First-principles data

* Cl interstitial in an amorphous In-Zn mixed oxide (In:Zn = 1:1 by moles of metal), mean over sites, Fermi level at the conduction band minimum, against ½Cl2: HISS (remark: a learned potential made the glass; not checked against measurements) formation energy (charge -1) -0.89 eV